First-principles data

Compound & Case & Method & Remark & Share of the named motion in the band [%] \\
\hline
α-cristobalite SiO$_{2}$(101) slab bearing 4.9 single silanols (≡Si-OH) per square nanometer of surface & band of the rock of CH3 bonded to Hf (the lower in wavenumber of 2 such; one mode per cell) at the reacting site after the step O-H* + HfCp2Me2 → O-Hf(C5H5)2Me* + CH4, 1.6 nm² cell & r2SCAN+rVV10 & the product may have lower forms; less sure, as it couples to atoms that were held & 75 \\